TiCl$_{4}$ adsorbate on hydroxylated rutile SnO$_{2}$(110) with surface densities of 4.7 nm⁻² terminal OH and 4.7 nm⁻² bridging OH, molecularly adsorbed at 0.78 per nm² / HSE06-D3//r²SCAN+rVV10 (remark: not checked against measurements; depends on the slab's thickness) / binding energy to the surface (negative if bound) -1.24 eV
α-aluminum oxide, phosphorus-on-aluminum substitution (P$_{\mathrm{Al}}$), net charge +2 e / r2SCAN / Al Bader charge (one atom, 3.6 Å from the defect center) 2.51 e
wurtzite-structure AlN containing 4.17 at.% gallium and 4.17 at.% lutetium relative to total cations, stress-free, Al$_{44}$Ga$_{2}$Lu$_{2}$N$_{48}$ SQS supercell, one configuration / HSE06 / piezoelectrically stiffened longitudinal sound velocity along the c axis 10.04 km s⁻¹
gaseous RuCpMe⁻, anion of: (cyclopentadienyl)(methyl)ruthenium / ωB97M-V//ωB97X-D3(BJ) (remark: a ground state's spin is unsure) / multiplicity of the most stable spin state 2
reaction MoOCl4(g) + 3 CH3OH(g) → Mo(s) + 3 HCHO(g) + 4 HCl(g) + H2O(g) / r²SCAN+rVV10//rev-vdW-DF2 (remark: this method missed its lab check, putting depositions too far uphill) / ZPE-uncorrected reaction energy (electronic energies only) 4.68 eV / Gibbs free energy of reaction at 200 °C and 1 bar partial pressure of each gas 1.46 eV / Gibbs free energy of reaction at 300 °C and 1 bar partial pressure of each gas 0.93 eV / Gibbs free energy of reaction at 400 °C and 1 bar partial pressure of each gas 0.38 eV
diamond cubic Si (Fd-3m), Zn on Si's site, charge -1, spin 1/2, about Cs symmetry, nucleus: Si with 4 Si at 2.35 to 2.36 Å, 3.8 Å from the atom with the most spin / PBEsol on HSE06 geometries (remark: the isotropic part lacks core polarization) / Si-29 contact hyperfine constant -11.4 MHz / A$_{dip}$(²⁹Si) (A∥ = A$_{iso}$ + 2A_dip) -3.74 MHz
wurtzite GaN (P63mc), Hf on Ga's site, charge +1, no free-carrier scattering, 1e20 defects/cm³ / HSE06 (partly with r²SCAN force constants) + T-matrix and Boltzmann transport (remark: the same calculation in r2SCAN missed its lab check on dopants that give free carriers; from a small supercell, whose images affect the defect strongly) / mode-averaged phonon scattering rate at 1 THz due solely to defect-induced mass disorder 0.12 ns⁻¹ / mode-averaged phonon scattering rate at 1.5 THz due solely to defect-induced mass disorder 0.73 ns⁻¹ / mode-averaged phonon scattering rate at 2 THz due solely to defect-induced mass disorder 3.2 ns⁻¹ / mode-averaged phonon scattering rate at 3 THz due solely to defect-induced mass disorder 56 ns⁻¹ / mode-averaged phonon scattering rate at 4 THz due solely to defect-induced mass disorder 93 ns⁻¹ / mode-averaged phonon scattering rate at 6 THz due solely to defect-induced mass disorder 33 ns⁻¹
gaseous AlH2(OMe), name: dihydrido(methoxo)aluminium / r²SCAN-D4//ωB97X-D3(BJ) (remark: not checked against measurements) / IP_vert 10.06 eV / adiabatic ionisation energy 9.49 eV / adiabatic electron affinity (EA_a) 0.30 eV / VDE (anion) 1.02 eV
CHC/NiSi$_{2}$(111) adlayer system with Si termination, slab cell with a surface area of 1.15 nm² / r²SCAN+rVV10//rev-vdW-DF2 (remark: not checked against measurements; the surface itself rearranges; lies above a mixture of thinner and denser layers in rev-vdW-DF2) / average formation energy per adsorbate at a coverage of 2.6 nm⁻², relative to gas-phase CH$_{4}$ and H$_{2}$ 3.89 eV / average formation energy per adsorbate at a coverage of 3.5 nm⁻², relative to gas-phase CH$_{4}$ and H$_{2}$ 3.89 eV / average formation energy per adsorbate at a coverage of 9.5 nm⁻², relative to gas-phase CH$_{4}$ and H$_{2}$ 4.10 eV
amorphous InGaZnO$_{4}$ (a-InGaZnO$_{4}$), O atom (bonded to 2 In, 1 Ga and 1 Zn; 3.72 Å from the defect) at an O vacancy (charge +2; the missing O was bonded to 1 In and 3 Zn; nearest metals Zn at 2.2 Å, In at 2.2 Å, Zn at 2.4 Å, Zn at 2.5 Å and Zn at 3.3 Å) / r2SCAN (remark: such values missed their lab check; a learned potential made the glass) / C_Q (e²qQ/h) of ¹⁷O 3.08 MHz / EFG asymmetry parameter η 0.55
chlorinated monoclinic HfO2(-111), with 9.2 Cl per nm², top Hf atom (originally bonded to 4 O and 3 Cl) carrying 1 CH3CN, 1.31 nm² cell / r²SCAN+rVV10 (remark: includes the strain of a crowded layer) / QTAIM charge of the Hf atom 2.52 e / overall QTAIM (Bader) charge of the ligands 0.07 e / outward displacement Δz of the hafnium atom 3.75 Å / shortest bond length between the Hf atom and the surface 2.43 Å / residual coordination number of the Hf atom to the surface 3
GaPdLu (Pnma, No. 62), r²SCAN meta-GGA geometry, axes labelled c, a, b from longest to shortest / r²SCAN + spin-orbit coupling + Boltzmann transport with a constant mean free path (remark: not checked against measurements) / [ρ(B) − ρ(0)]/ρ(0) (orbital, B ⊥ J, mean of three axes, Bλ = 100 T nm) 3.4 % / [ρ(B) − ρ(0)]/ρ(0) (orbital, B ⊥ J, mean of three axes, Bλ = 1000 T nm) 65 % / ordinary (orbital) longitudinal magnetoresistance averaged over three axes at a field–mean-free-path product of 100 T nm 1.1 % / ordinary (orbital) longitudinal magnetoresistance averaged over three axes at a field–mean-free-path product of 1000 T nm 16 %